N diffusion along the coincidence-site-lattice interface between Rh(111) and Ta-terminated WC-structured TaN(0001), lattices matched 16:13 by surface cells, in-plane rotation 13.9°, TaN lattice strained to fit by 1.5% and 1.5% | DFT-r2SCAN (remark: this method missed its lab check; an idealized interface) | diffusion barrier of interstitial N along [-101] 2.13 eV | diffusion barrier of interstitial N along [1-21] 2.13 eV
N diffusion along the fcc Ir Σ3[1-10](112) STGB | DFT-PBEsol (remark: the same calculation in r2SCAN missed its lab check) | diffusion barrier of interstitial N along [1-10] 0.58 eV | diffusion barrier of interstitial N along [11-1] 1.57 eV
N diffusion along the Σ3 (111)[1-10] symmetric tilt grain boundary in bcc Ta | DFT-PBEsol (remark: the same calculation in r2SCAN missed its lab check) | diffusion barrier of interstitial N along [1-10] 2.46 eV | diffusion barrier of interstitial N along [11-2] 2.46 eV
N diffusion along the coincidence interface of Ir(111) with two sheets of graphene, graphene strained by -0.5% and -0.5% to fit a 13:16 surface-cell match at 13.9° rotation | r²SCAN+rVV10 (remark: the same calculation in r2SCAN missed its lab check; an idealized interface) | diffusion barrier of interstitial N along [-101] 0.96 eV | diffusion barrier of interstitial N along [1-21] 0.96 eV